HfAlB4 [P6/mmm] (1 + 1 superlattice) was studied in optB86b-vdW, where its density of states N(E) averaged over approximately EF ± 0.4 eV equals 0.187 states/eV per atom, its direction-averaged ωp equals 5.482 eV, its unscreened plasma energy in the basal plane equals 5.468 eV, its Drude plasma energy ħω_p along the c axis equals 5.509 eV, its direction-averaged resistivity scaling figure of merit (ρ0λ) equals 12.61 10⁻¹⁶ Ω m² and its (ρλ)_ab equals 12.11 10⁻¹⁶ Ω m².
Within rVV10, Sc2MnFeAu8 [I4/mmm] is found to have a density of states N(E) averaged over approximately EF ± 0.4 eV of 0.575 states/eV per atom, a degree of spin polarisation around EF of -33.89 % and a max. atomic spin moment ms of 3.836 Bohr magnetons.
Ca2AgAuCu2Si4 [C222] was studied in rev-vdW-DF2, where its density of states N(E) averaged over approximately EF ± 0.4 eV equals 0.312 states/eV per atom.
Within MS-PBEl, L10 MnPd [P4/mmm] is found to have a density of states N(E) averaged over approximately EF ± 0.4 eV of 0.353 states/eV per atom and a max. atomic spin moment ms of 4.076 Bohr magnetons. As measured, MnPd (CuAuI type, P4/mmm) has an ordered moment of 4.4 μB (for Mn, 298 K, neutron diffraction).
Within HSE06 hybrid DFT, CaFe2Si2 [Fmmm] is found to have a density of states N(E) averaged over approximately EF ± 0.4 eV of 0.401 states/eV per atom, a degree of spin polarisation around EF of -18.29 % and a max. atomic spin moment ms of 3.041 Bohr magnetons.
ordered Hf1.5Zr0.25Ti0.25Pd [I4mm] was studied in HSE03, where its density of states N(E) averaged over approximately EF ± 0.4 eV equals 0.587 states/eV per atom and its excess enthalpy over a mechanical mixture of P4mm Hf3TiPd2 and P4mm Hf3ZrPd2 equals 5.627 meV/atom.
V3Cr2W7 [Immm] was studied in vdW-DF3-opt2, where its density of states N(E) averaged over approximately EF ± 0.4 eV equals 0.525 states/eV per atom.
Within MS2, Sn4Ge7Si [P3m1] (-1% biaxial strain in the (0001) plane) is found to have a density of states N(E) averaged over approximately EF ± 0.4 eV of 0.161 states/eV per atom.
Within r2SCAN+SOC, Zr3AlC2 [P63/mmc] (on the lattice of Ti3AlC2) is found to have a density of states N(E) averaged over approximately EF ± 0.4 eV of 0.368 states/eV per atom.
Within HSE06 hybrid DFT, YLuZnIn [I-4m2] is found to have a density of states N(E) averaged over approximately EF ± 0.4 eV of 0.496 states/eV per atom, a highest zone-center phonon frequency of the computed cell of 183.1 1/cm and an excess enthalpy over a mechanical mixture of Fm-3m Y2ZnIn and Fm-3m Lu2ZnIn of 0.367 meV/atom.
Within HSE06 hybrid DFT, Zr4In [I4/m] is found to have a density of states N(E) averaged over approximately EF ± 0.4 eV of 0.862 states/eV per atom and a highest zone-center phonon frequency of the computed cell of 201.0 1/cm.
In6N2PAs3 [P3m1] was studied in DFT (PBEsol), where its density of states N(E) averaged over approximately EF ± 0.4 eV equals 0.104 states/eV per atom, its arithmetic mean of the Voigt and Reuss shear moduli equals 26.30 GPa, its E_VRH equals 69.98 GPa, its elastic tensor component C11 equals 102.4 GPa, its elastic tensor component C12 equals 49.50 GPa and its elastic tensor component C13 equals 45.45 GPa.
MnP-type PdGe was studied in rev-vdW-DF2, where its density of states N(E) averaged over approximately EF ± 0.4 eV equals 0.281 states/eV per atom.
RbF2 [I4/mmm] was studied in PBEsol+D3 (remark: doubtful: the average over energy may be far from the value at the Fermi level itself, and can even change the other way), where its density of states N(E) averaged over approximately EF ± 0.4 eV equals 0.874 states/eV per atom.
Within DFT (PBEsol), SrCu4Ag [R3m] is found to have a density of states N(E) averaged over approximately EF ± 0.4 eV of 0.416 states/eV per atom, an arithmetic mean of the Voigt and Reuss shear moduli of 23.61 GPa, an E_VRH of 64.19 GPa, a highest zone-center phonon frequency of the computed cell of 259.0 1/cm, a Poisson's ratio (Hill) of 0.360 and a longitudinal wave speed cL in a polycrystal of 3.772 km s⁻¹.
Within DFT (PBEsol), Y6C2NO3 [C2/m] (at 2 GPa) is found to have a density of states N(E) averaged over approximately EF ± 0.4 eV of 0.133 states/eV per atom.